DFT results

1. Ca3Cu2Zn2Si4 [Immm, No. 71]: DFT-r2SCAN colour CIELAB (L*) 73, colour CIELAB (a*) 0.00, colour CIELAB (b*) 1, colour CIELAB (C*) 1
2. FeNi3Pt4 [I4/mmm, No. 139]: DFT-r2SCAN colour CIELAB (L*) 85, colour CIELAB (a*) 0.00, colour CIELAB (b*) -1, colour CIELAB (C*) 1
3. Y3Pt7Ge2 [Cmmm, No. 65]: DFT-r2SCAN colour CIELAB (L*) 76, colour CIELAB (a*) 5, colour CIELAB (b*) 1, colour CIELAB (C*) 5
4. Y2MgIr2 [C2/c, No. 15]: DFT-r2SCAN colour CIELAB (L*) 75, colour CIELAB (a*) 2, colour CIELAB (b*) 0.00, colour CIELAB (C*) 2
5. Mo2RhIr5 [Amm2]: DFT-r2SCAN colour CIELAB (L*) 83, colour CIELAB (a*) 0.00, colour CIELAB (b*) -2, colour CIELAB (C*) 2
6. ordered Hf0.5Zr0.5Pt3 [P4/mmm, No. 123]: DFT-r2SCAN colour CIELAB (L*) 79, colour CIELAB (a*) 5, colour CIELAB (b*) -3, colour CIELAB (C*) 6
7. LaYZn2Ge2 [P6_3/mmc, No. 194]: DFT-r2SCAN colour CIELAB (L*) 76, colour CIELAB (a*) 4, colour CIELAB (b*) 7, colour CIELAB (C*) 8
8. B82 Ni2In: DFT-r2SCAN colour CIELAB (L*) 73, colour CIELAB (a*) 5, colour CIELAB (b*) 13, colour CIELAB (C*) 14